* RuPd$_2$Au$_6$ (space group Immm): PBEsol volume 16.1 Å³ per atom
* Ti5Ta (space group P-62m): LDA calculated band gap 0.00 eV
* CaBi$_2$O$_6$ (space group P$\bar{3}$1m), -1% biaxial strain in the (10-10) plane: HSE06 mean electron mass 0.37 electron masses
* Ba$_2$Ag$_6$In (space group P$\bar{3}$m1): WC density of states within about 0.2 eV of the Fermi level 0.468 states/eV per atom
* CsGeTaS$_5$ (space group P$\bar{1}$), at 2 GPa: PBEsol volume 23.4 Å³ per atom
* BaCu$_2$FeS$_4$ (space group I$\bar{4}$2m): SevenNet-0 (machine-learned potential) volume 21.2 Å³ per atom
* Li$_6$H$_2$ClF$_3$ (space group Cm): r2SCAN elastic Debye temperature 520.3 K
* Ni$_2$SiO$_4$ spinel, +1% biaxial strain in the (001) plane: HSE06 calculated band gap 4.56 eV
* BaAl$_2$V$_2$O$_8$ (space group P$\bar{3}$): SevenNet-l3i5 (machine-learned potential) lowest optical phonon at the zone centre (negative if imaginary) 73.82 cm⁻¹
* CaNi$_3$Si$_2$ (space group P6/mmm): BLYP energy of formation -0.50 eV per atom
* Te$_3$As$_4$ (space group R$\bar{3}$m), -1.2% biaxial strain in the (0001) plane: LDA density of states within about 0.2 eV of the Fermi level 0.115 states/eV per atom
* ordered CsCaP$_{0.5}$As$_{0.5}$ (space group Pmma): MACE-MPA-0 (machine-learned potential) volume 35.3 Å³ per atom